NaLiTaNbS6 in R3 was studied in WC (remark: doubtful: it includes the strain energy of another functional's geometry), where its energy of mixing from Li2TaNbS6 and Na2TaNbS6 in the R3 structure equals 12.39 meV/atom.